1. SnGeSe2 [R-3m]: PBE+SOC (remark: doubtful: the gap is so narrow that the bands may be crossed or inverted) computed minimum direct band gap 0.164 eV